Calculated properties

[r²SCAN+U] tetragonal ScEuGe (I4/mmm): T_N = 125 K, mean-field estimate of the ordering temperature = 138 K, Θ_CW = -5.1 K, bandwidth of the spin-wave dispersion = 12 meV, fastest spin-wave speed = 5.0 km/s
[r²SCAN+U] tetragonal EuLi2GeSe4 (I-42m): T_N = 7.7 K, mean-field estimate of the ordering temperature = 10 K, Θ_CW = -11 K, bandwidth of the spin-wave dispersion = 0.78 meV, fastest spin-wave speed = 0.47 km/s, lowest spin-wave speed c_min = 0.38 km/s